Simulation summary

At the SevenNet-l3i5 (machine-learned potential) level, NbTaNa2O6 in R-3 shows a c44 of 31.50 GPa. At the PET-MAD-S 1.6 (machine-learned potential) level, Nb4CN3 in P3m1 shows a G_VRH of 21.32 GPa, a VRH Young's modulus of 61.87 GPa, a c11 of 212.6 GPa, a c12 of 196.1 GPa, a c13 of 202.9 GPa and a c33 of 324.5 GPa. At the GGA-PBE level, SrAsFeMnO6 in R3 shows a magnetic moment per atom of 0.20 μ_B/atom. According to GFN1-xTB (tight binding), a two-dimensional crystal of MoSSe (-2% biaxial strain in its plane) (remark: without LO-TO splitting) has an ω_max(Γ) of 386 cm^-1.